{"compound": "Cu2GaAlTe4", "space_group": "I-42m, tetragonal", "system": "neutral Cu_Al, 32-atom host supercell", "method": "r²SCAN", "average nearest-neighbor outward relaxation at the defect site [Å]": -0.077, "largest displacement magnitude among host-lattice atoms [Å]": 0.091}
{"compound": "V7Rh", "space_group": "I4/mmm, tetragonal", "method": "GGA-PBEsol", "atomic volume [A^3/atom]": 12.9}
{"compound": "CaAu2GaAl", "space_group": "I-4m2, tetragonal", "system": "(100)-oriented surface, 8.3 Å thick film", "method": "v2-sregTM", "near-Fermi-level density of states (DOS, window half-width ≈ 0.2 eV) [states/eV per atom]": 0.564}
{"compound": "RuN2", "space_group": "Pnnm", "system": "B substituting for N, 1 in 16", "method": "LDA", "remark": "doubtful: it includes the strain energy of another functional's geometry", "energy of substitution [eV]": 1.04}
{"compound": "Co6PdNi", "space_group": "P3m1", "method": "BEEF-vdW", "magnetization M [μ_B/atom]": 1.37}
{"compound": "Zr2In9", "space_group": "P-3m1, trigonal", "system": "Ta_Zr, 1/6 substitution", "method": "optB88-vdW", "near-Fermi-level density of states (DOS, window half-width ≈ 0.4 eV) [states/eV per atom]": 0.450}
{"compound": "Sn12GeSiO16", "space_group": "P3m1, trigonal", "system": "neutral V_O (site 6 of 8), 30-atom simulation cell, with respect to the elemental phases", "method": "LDA", "remark": "doubtful: it includes the strain energy of another functional's geometry", "formation energy E_f [eV]": 4.12}
{"compound": "FeCo3B4", "space_group": "Pm", "system": "Mn substituting for Co (site 1 of 3), 1 in 12", "method": "GGA-PBEsol", "energy of substitution [eV]": 0.12}
{"compound": "Hf4Ti2SiGe3", "space_group": "Amm2, orthorhombic", "method": "SCAN+rVV10", "ΔHf [eV per atom]": -0.79}
{"compound": "ordered Cd0.25Hg0.75Te", "space_group": "R3m, rhombohedral", "method": "r²SCAN", "lattice parameter a [Å]": 4.649, "unit cell dimension c [Å]": 45.46, "mass density [g/cm^3]": 7.169, "average nearest-neighbour interatomic distance [Å]": 2.843, "shortest nearest-neighbor distance [Å]": 2.840}
{"compound": "CaRh2O6", "space_group": "P-31m, trigonal", "method": "PBEsol+DMFT", "largest persistent d-electron local moment in the paramagnet [μ_B]": 0.551, "instantaneous d-shell moment (maximum over sites) [μ_B]": 1.567}
{"compound": "Ti6InBi", "space_group": "Amm2, orthorhombic", "method": "r²SCAN", "lattice parameter a [Å]": 4.791, "unit-cell parameter b [Å]": 6.031, "unit cell dimension c [Å]": 10.11}
{"compound": "TaIr2", "space_group": "Cmmm, orthorhombic", "method": "GGA-PBEsol", "remark": "without LO-TO splitting", "top zone-centre optical mode [cm⁻¹]": 201}
{"compound": "YIrInGa4", "space_group": "P4/mmm, tetragonal", "system": "neutral In_Ga, 28-atom host supercell", "method": "GGA-PBEsol", "near-Fermi-level density of states (DOS, window half-width ≈ 0.4 eV) [states/eV per atom]": 0.301}
{"compound": "ordered Sn0.2Si0.8", "space_group": "Cm, monoclinic", "system": "neutral Sn_Si (site 4 of 5), in the tin-rich limit, using a cell of 30 atoms", "method": "vdW-DF3-opt1", "remark": "doubtful: it includes the strain energy of another functional's geometry", "formation energy E_f [eV]": 0.49}
{"compound": "Mo2S2SeTe", "space_group": "P-6m2, hexagonal", "system": "neutral Te_S (site 1 of 2), 36-atom simulation cell, with respect to the elemental phases", "method": "rVV10", "formation energy E_f [eV]": 1.10}